Calculated properties

Crystal; Space group; Case; Theory; Remark; γ_surf [J/m2]
(10-10) CaPt2In surface; P6_3/mmc, No. 194; 11.8 Å thick; DFT-HSE06; doubtful: it includes the strain energy of another functional's geometry; 1.25
(0 0 1) Fe3Co2 surface; I4/mmm, No. 139; 7.0 Å thick; DFT (LDA); doubtful: it includes the strain energy of another functional's geometry; 3.32
(11-20) Zr3N2 surface; R3m, No. 160; 4.8 Å thick; DFT-HSE06; doubtful: it includes the strain energy of another functional's geometry; 2.21
(0 1 0) InSn5 surface; Cmmm, No. 65; 14.4 Å thick; BEEF-vdW; doubtful; 0.40
WPd4Au; Pmmm; (110) surface, 9.1 Å film; DFT-r2SCAN; -; 1.58
MgLaAu2Zn2; P-3m1; (11-20) surface, 6.7 Å film; DFT-PBEsol; -; 1.15
(0 0 1) Au8AgIn2 surface; Immm, No. 71; 17.7 Å thick; optPBE-vdW; doubtful: it includes the strain energy of another functional's geometry; 0.80
(1 0 0) PtNi4Cu4 surface; I4/mmm, No. 139; 7.6 Å thick; DFT-PBEsol; -; 2.37
(1 0 0) LaPdGa2Si surface; Imm2, No. 44; 12.5 Å thick; r2SCAN+SOC; -; 1.19
(1 0 0) BaGa2Si2 surface; Cmcm, No. 63; 8.5 Å thick; MACE-MPA-0 (machine-learned potential); -; 0.60
(1 1 0) La2AuP2O surface; C2/m, No. 12; 4.0 Å thick; DFT-HSE06; doubtful: it includes the strain energy of another functional's geometry; 0.83
(0 0 1) Pd2Ni surface; I4/mmm, No. 139; 21.8 Å thick; MACE-MPA-0 (machine-learned potential); -; 1.50
(1 1 0) TaIr4Al5 surface; P4/mmm, No. 123; 8.3 Å thick; SCAN+rVV10; doubtful: it includes the strain energy of another functional's geometry; 2.67
(1 0 0) CaMg2Zn9 surface; C2/m, No. 12; 4.2 Å thick; DFT-HSE06; doubtful: it includes the strain energy of another functional's geometry; 0.94
(0 1 0) Ca2PtAu surface; Amm2, No. 38; 5.8 Å thick; MS-PBEl; doubtful: it includes the strain energy of another functional's geometry; 0.93
(1 1 0) CdSn3Se4 surface; P4/mmm, No. 123; 14.7 Å thick; DFT-r2SCAN; -; 0.20
(0 0 1) Ag4Cu3 surface; I4/mmm, No. 139; 12.6 Å thick; EAM (force field); -; 0.98
Au3Cu; I4/mmm; (100) surface, 7.9 Å film; DFT-HSE06; doubtful: it includes the strain energy of another functional's geometry; 1.09
NbNi2; I4/mmm; (001) surface, 7.8 Å film; DFT-HSE06; doubtful: it includes the strain energy of another functional's geometry; 2.64
(10-10) NiAuSn6 surface; R-3, No. 148; 5.5 Å thick; r2SCAN+rVV10; -; 0.59
(10-10) UPdIn surface; P-62m, No. 189; 6.2 Å thick; DFT-r2SCAN; doubtful: it includes the strain energy of another functional's geometry; 1.29
Rb2AsOF5; I4mm; (100) surface, 8.9 Å film; DFT-r2SCAN; -; 0.19
Co3Pt4Cu; P4/mmm; (110) surface, 5.7 Å film; HISS; doubtful: it includes the strain energy of another functional's geometry; 1.90
(0 0 1) Nb2V2C3 surface; C2/m, No. 12; 14.9 Å thick; HSE03; doubtful: it includes the strain energy of another functional's geometry; 2.40
(1 1 0) Cu2HfSe3 surface; C2/m, No. 12; 11.2 Å thick; r2SCAN+SOC; doubtful: it includes the strain energy of another functional's geometry; 0.55
CrPd4; I4/m; (001) surface, 3.9 Å film; DFT-HSE06; "not the ground state; doubtful: it includes the strain energy of another functional's geometry"; 1.45
(0 0 1) YPt2Ge surface; Pnma, No. 62; 8.3 Å thick; DFT-r2SCAN; -; 1.38
SrSnS2; P21/m; (010) surface, 10.4 Å film; DFT-r2SCAN; doubtful: it includes the strain energy of another functional's geometry; 0.63
(1 1 0) Ta3MoSi2 surface; Fmm2, No. 42; 4.3 Å thick; DFT-HSE06; doubtful: it includes the strain energy of another functional's geometry; 2.42
(11-20) MgLaSc2Pd4 surface; R-3m, No. 166; 9.1 Å thick; DFT-HSE06; doubtful: it includes the strain energy of another functional's geometry; 1.15
(1 0 0) NiAgCu2 surface; I4/mmm, No. 139; 3.7 Å thick; DFT-HSE06; doubtful: it includes the strain energy of another functional's geometry; 1.22
(10-10) In2AlAs3 surface; P-3m1, No. 164; 13.6 Å thick; DFT-HSE06; doubtful: it includes the strain energy of another functional's geometry; 0.41